DFT results

AuSb2Xe2F12 [P-1, No. 2] was studied in r2SCAN+rVV10, where its stiffness matrix element C44 equals 8.3 GPa, its stiffness matrix element C55 equals 10.7 GPa, its stiffness matrix element C66 equals 14.0 GPa, its stiffness matrix element C14 equals 1.8 GPa, its stiffness matrix element C15 equals 4.1 GPa and its stiffness matrix element C16 equals -1.5 GPa.
Within DFT-r2SCAN, BaSr2F7 (barium strontium fluoride) [C2/m, No. 12] is found to have a stiffness matrix element C44 of 7.4 GPa, a stiffness matrix element C55 of 31.2 GPa, a stiffness matrix element C66 of 26.7 GPa, a stiffness matrix element C15 of -5.2 GPa, a stiffness matrix element C25 of -2.6 GPa and a stiffness matrix element C35 of 2.4 GPa.
KNa2P3O6N3H3·2H2O [P-1] was studied in DFT-r2SCAN, where its stiffness matrix element C24 equals -5.1 GPa, its stiffness matrix element C25 equals -3.1 GPa, its stiffness matrix element C26 equals -3.5 GPa, its stiffness matrix element C34 equals 5.6 GPa, its stiffness matrix element C35 equals -4.9 GPa and its stiffness matrix element C36 equals -2.4 GPa.
Within DFT-r2SCAN, Nd2B5 (neodymium boride) [C2/c, No. 15] is found to have a stiffness matrix element C11 of 233 GPa, a stiffness matrix element C12 of 29.8 GPa, a stiffness matrix element C13 of 70.5 GPa, a stiffness matrix element C22 of 299 GPa, a stiffness matrix element C23 of 41.2 GPa and a stiffness matrix element C33 of 272 GPa.
KZnBr3·2H2O [P21/c, No. 14] was studied in DFT-r2SCAN, where its stiffness matrix element C11 equals 25.6 GPa, its stiffness matrix element C12 equals 9.7 GPa, its stiffness matrix element C13 equals 7.8 GPa, its stiffness matrix element C22 equals 23.2 GPa, its stiffness matrix element C23 equals 9.8 GPa and its stiffness matrix element C33 equals 22.8 GPa.
Within DFT-r2SCAN, Cu3HfSe4 (copper hafnium selenide) [P-43m, No. 215] is found to have a stiffness matrix element C11 of 66.3 GPa, a stiffness matrix element C12 of 16.1 GPa and a stiffness matrix element C44 of 13.1 GPa.
Within r2SCAN+rVV10, CuNi(CN)4 [Cmcm] is found to have a stiffness matrix element C11 of 327 GPa, a stiffness matrix element C12 of 69.8 GPa, a stiffness matrix element C13 of 4.8 GPa, a stiffness matrix element C22 of 298 GPa, a stiffness matrix element C23 of 10.7 GPa and a stiffness matrix element C33 of 23.5 GPa.
La2SiO4(CN2) [P21/c, No. 14] was studied in DFT-r2SCAN, where its stiffness matrix element C11 equals 183 GPa, its stiffness matrix element C12 equals 49.7 GPa, its stiffness matrix element C13 equals 67.9 GPa, its stiffness matrix element C22 equals 186 GPa, its stiffness matrix element C23 equals 49.1 GPa and its stiffness matrix element C33 equals 161 GPa.
Within r2SCAN+rVV10, Ba2SiSe2S2 [P21/m] is found to have a stiffness matrix element C11 of 54.9 GPa, a stiffness matrix element C12 of 10.9 GPa, a stiffness matrix element C13 of 25.4 GPa, a stiffness matrix element C22 of 67.4 GPa, a stiffness matrix element C23 of 19.4 GPa and a stiffness matrix element C33 of 67.0 GPa.
Within r2SCAN+rVV10, C2H6Ag2N12 [C2/c, No. 15] is found to have a stiffness matrix element C46 of -5.2 GPa.
ScMg5Ag6 [Immm] was studied in DFT-r2SCAN, where its stiffness matrix element C44 equals 45.8 GPa, its stiffness matrix element C55 equals 14.3 GPa and its stiffness matrix element C66 equals 50.8 GPa.
GdRuO4 (gadolinium ruthenium oxide) [P-1, No. 2] was studied in DFT-r2SCAN, where its stiffness matrix element C11 equals 309 GPa, its stiffness matrix element C12 equals 119 GPa, its stiffness matrix element C13 equals 123 GPa, its stiffness matrix element C22 equals 323 GPa, its stiffness matrix element C23 equals 95.1 GPa and its stiffness matrix element C33 equals 219 GPa.